First-principles data

Al3Ga3Co2Pt2 (Pm) by DFT-PBE -> mean distance from Co to its 11 nearest neighbours 2.621 Å